Computed values

ScAlO$_{3}$ [R3c, no. 161] by PET-OMat-S (machine-learned potential) => softest optical mode frequency at q = 0 (negative if unstable) 228.8 1/cm, directionally averaged lattice thermal conductivity κ$_{L}$ at 300 K 11.54 W/m-K, κ$_{L}$ (⊥ c, 300 K) 11.62 W/m-K, c-axis κ$_{lat}$ at 300 K 11.37 W/m-K, average κ$_{L}$ at 300 K (isotopically pure) 11.54 W/m-K